{"compound": "ScNbSi", "space_group": "P4/nmm", "system": "neutral Sc vacancy, 24-atom cell, from the pure elements", "method": "PET-MAD-S 1.6 (machine-learned potential)", "formation energy [eV]": 3.45}
{"compound": "InGa2AlSb4", "space_group": "P-42m", "system": "neutral Al vacancy, 32-atom cell, from the pure elements", "method": "r2SCAN+D4", "formation energy [eV]": 2.62}
{"compound": "Hf-Cu-Zn compound Hf3Cu2Zn9", "space_group": "C2/m", "system": "neutral O in an interstitial position (O_i), 28 atoms per supercell, pure elements as reference", "method": "MACE-MPA-0 (machine-learned potential)", "formation energy [eV]": -3.18}
{"compound": "Cu2GeTe3", "space_group": "P1", "system": "neutral Ge vacancy (VGe) (site 1 of 4), 24 atoms per supercell, pure elements as reference", "method": "DFT (PBEsol)", "formation energy [eV]": 0.77}
{"compound": "Hf2TiSnS8 (hafnium titanium tin sulfide)", "space_group": "P3m1", "system": "neutral S vacancy (VS) (site 4 of 8), 36 atoms per supercell, pure elements as reference", "method": "DFT (PBEsol)", "remark": "doubtful: it includes the strain energy of another functional's geometry", "formation energy [eV]": 1.50}
{"compound": "Al2O3 (aluminum oxide)", "space_group": "Cm", "system": "neutral O vacancy (VO) (2-fold site), O-rich limit, 30-atom supercell", "method": "PBEsol+D3(BJ)", "remark": "doubtful: it includes the strain energy of another functional's geometry", "formation energy [eV]": 5.55}
{"compound": "Cu6SnO8 (copper tin oxide)", "space_group": "Fm-3m", "system": "neutral O vacancy (VO), 30 atoms per supercell, pure elements as reference", "method": "HSE06 hybrid DFT", "remark": "doubtful: it includes the strain energy of another functional's geometry", "formation energy [eV]": 0.98}
{"compound": "Ta-Ru-Ir-Co compound TaRu3IrCo3", "space_group": "P-4m2", "system": "neutral Ir vacancy (VIr), 32 atoms per supercell, pure elements as reference", "method": "DFT-LDA", "remark": "doubtful: it includes the strain energy of another functional's geometry", "formation energy [eV]": 3.18}